DFT results

DFT (r2SCAN) predicts that orthorhombic disodium selenate in No. 63 (-1.5% [010] uniaxial strain) has a unit-cell parameter a of 5.887 Å, a b lattice parameter of 9.056 Å, a c of 7.100 Å, a crystal density of 3.315 g/cc, an average nearest-neighbour interatomic distance of 1.832 Å and a minimum first-shell coordination distance d_min of O of 1.642 Å. As measured, unstrained Na2SeO4 (Fddd) has a density of 3.21 g/cm³ (290 K).
DFT-LDA predicts that KFeAlH6 in P312 has an effective mass of electrons of 1.42 m₀.
EAM (force field) gives monoclinic Fe-Co-Pt compound FeCo6Pt7 in No. 12 (biaxial ε∥ = +2%, (001) plane) an average volume per atom of 13.1 Å³/atom.
DFT (r2SCAN) predicts that hexagonal Y-Pd-Ga compound YPdGa in No. 189 (biaxial ε∥ = -2.4%, (0001) plane) has an average volume per atom of 19.4 Å³/atom.
DFT (PBEsol) gives cubic Er6In2N (erbium indium nitride) in No. 225 (in the unit cell of La6In2N) (remark: doubtful) a density of states N(E) averaged over approximately EF ± 0.2 eV of 4.250 states/eV per atom.
PET-OMat-S (machine-learned potential) gives monoclinic Mg2Al2CdS6 (magnesium aluminum cadmium sulfide) in No. 12 a compression modulus of 61 GPa.
DFT (PBEsol) gives rhombohedral AlGa4NP4 in No. 160 a calculated bandgap of 0.17 eV.
RPA@r²SCAN gives hexagonal Mg-Zr-Pd compound MgZrPd2 in No. 194 a ΔE (vs. Fm-3m phase) of 36.90 meV/atom.
GAM predicts that orthorhombic Hg3TeSe2 in No. 36 has an average volume per atom of 35.0 Å³/atom.
r²SCAN+D3(BJ) predicts that monoclinic C7H6N2 in No. 4 has an effective mass of electrons of 2.80 m₀.
DFT-LDA gives triclinic ScAu3O6 (scandium gold oxide) in No. 2 (remark: doubtful) an effective mass of electrons of 1.76 m₀.
DFT (r2SCAN) predicts that rhombohedral auric bromide in No. 166 has a density of states N(E) averaged over approximately EF ± 0.2 eV of 0.395 states/eV per atom and an average vF of 2.284 10⁵ m/s.
DFT (r2SCAN) predicts that monoclinic Co-Ag-Cu compound Co3AgCu4 in No. 8 ([100]–[010] shear strain: +2.25%) has a magnetization M of 0.68 μ_B/atom.
HSEsol predicts that rhombohedral BaSc2FeO6 (barium scandium iron oxide) in No. 148 has a magnetization M of 0.20 μ_B/atom.
HSE06+D3(BJ) predicts that rhombohedral tantalum(IV) telluride in No. 160 (6 GPa) has a density of states N(E) averaged over approximately EF ± 0.2 eV of 0.613 states/eV per atom, an average vF of 3.861 10⁵ m/s, an arithmetic mean of the Voigt and Reuss shear moduli of 58.37 GPa, a VRH Young's modulus of 144.5 GPa, a single-crystal elastic constant C11 of 175.4 GPa and a single-crystal elastic constant C12 of 59.37 GPa.
hybrid DFT (HSE06) predicts that tetragonal WNbO4 (tungsten niobium oxide) in No. 109 (in the unit cell of WVO4) has a density of states N(E) averaged over approximately EF ± 0.4 eV of 0.223 states/eV per atom.
MACE-MPA-0 (machine-learned potential) gives tetragonal La5AgS8 (lanthanum silver sulfide) in No. 82 (biaxial ε∥ = +0.8%, (100) plane) a strain energy of 0.998 meV/atom and a mean in-plane stress (negative in compression) of 0.806 GPa.
v2-sregTM gives rhombohedral Ge7Si4C3 in No. 160 a density of states N(E) averaged over approximately EF ± 0.4 eV of 0.096 states/eV per atom.
PET-OMat-S (machine-learned potential) predicts that hexagonal Eu-Pt compound EuPt in No. 194 has an arithmetic mean of the Voigt and Reuss shear moduli of 30.16 GPa, a VRH Young's modulus of 78.81 GPa, a single-crystal elastic constant C11 of 96.65 GPa, a single-crystal elastic constant C12 of 49.49 GPa, a single-crystal elastic constant C13 of 44.22 GPa and a single-crystal elastic constant C33 of 149.9 GPa.
SevenNet-0 (machine-learned potential) gives rhombohedral MgZnSSe in No. 160 a formation energy of -1.03 eV/atom.
DFT (PBEsol) predicts that tetragonal CaSn2S3 (calcium tin sulfide) in No. 139 (remark: doubtful: the gap is so narrow that the bands may be crossed or inverted) has a calculated smallest direct gap of 0.040 eV.
PBEsol+DMFT gives tetragonal Ba2Mn3Sb2O2 in No. 139 a maximum long-time d-shell magnetic moment in the paramagnetic phase of 4.599 μB and a largest instantaneous d-shell moment m_inst of 4.639 μB.
AM05 gives WSbS5 in C2/c (remark: doubtful: it includes the strain energy of another functional's geometry) a formation energy of -0.11 eV/atom.
DFT (PBEsol) predicts that cubic potassium antimony hexafluoride in No. 225 (uniaxial [001] strain of +1.5%, laterally clamped) has a calculated smallest direct gap of 5.342 eV.